* MgSrSi4 in P6/mmm, hexagonal: HSE06 (remark: doubtful: it includes the strain energy of another functional's geometry) energy of formation -0.02 eV/atom
* SnHfZrTe6 in P3m1, trigonal: BEEF-vdW energy of formation -0.58 eV/atom
* Mo5Ti3 in Pbam, orthorhombic: optB88-vdW (remark: doubtful: it includes the strain energy of another functional's geometry) energy of formation -0.07 eV/atom
* PbCu2As2 in I-42d, tetragonal: HSE06 (remark: doubtful: it includes the strain energy of another functional's geometry) energy of formation 0.15 eV/atom
* SnIrHf in P-62m, hexagonal: r2SCAN energy of formation -0.77 eV/atom
* MgSbSe2I in C2/m, monoclinic: PBEsol+D3 (remark: doubtful: it includes the strain energy of another functional's geometry) energy of formation -0.86 eV/atom
* Mg2SO4 in P2/c, monoclinic: LDA (remark: doubtful: it includes the strain energy of another functional's geometry) energy of formation -1.83 eV/atom
* ordered Mo2Si0.5Ge0.5 in Pmc21, orthorhombic: LDA (remark: doubtful: it includes the strain energy of another functional's geometry) energy of formation -0.08 eV/atom
* BiPd4InSb2 in Cc, monoclinic: r2SCAN energy of formation -0.44 eV/atom
* C4H4I2HgN2 in C2/c: LDA (remark: doubtful: it relaxed to a cell whose proportions differ from the given one's by over 8%) energy of formation -0.18 eV/atom
* MgSiAsP in P1, triclinic, P1 configuration, 58% heteroatomic pairs: PBEsol energy of formation -0.35 eV/atom
* HfVS3Se in Pm: r2SCAN+rVV10 energy of formation -1.36 eV/atom
* PtAg3 in P63/mmc, started as P63/mmc: HSE06 energy of formation 0.12 eV/atom
* V4C2InSn in P-6m2, hexagonal: SCAN+rVV10 (remark: doubtful: it includes the strain energy of another functional's geometry) energy of formation -0.44 eV/atom
* HfNbCN in R3m, rhombohedral: PBEsol energy of formation -1.27 eV/atom
* ordered AlP0.4As0.2Sb0.4 in I-4m2, tetragonal: PBEsol energy of formation -0.31 eV/atom
* LiInGeSe4 in I-4: MS2 (remark: doubtful: it includes the strain energy of another functional's geometry) energy of formation -0.65 eV/atom
* Mo2Co3Ag2 in R3m: r2SCAN energy of formation 0.41 eV/atom
* Nb3WAl2B2 in P3m1: r2SCAN energy of formation -0.42 eV/atom
* AlTi4N4 in I4/m, tetragonal: r2SCAN+rVV10 energy of formation -1.64 eV/atom
* CuAgRuCo in Pmm2, orthorhombic: r2SCAN energy of formation 0.40 eV/atom
* GaNb4C2 in R-3m, rhombohedral: N12 (remark: doubtful: it includes the strain energy of another functional's geometry) energy of formation -0.60 eV/atom
* La2Fe2SiGe3 in P1: HSE06 (remark: doubtful: it includes the strain energy of another functional's geometry) energy of formation -0.28 eV/atom
* Pb5ZnS2Te4 in Cm: PBEsol energy of formation -0.32 eV/atom